DFT results

tetragonal MgZrZn in P4/nmm, No. 129, (001) in-plane biaxial strain of +3.6% by HSE06 => lowest zone-centre optic mode frequency (negative when imaginary) 94.41 cm-1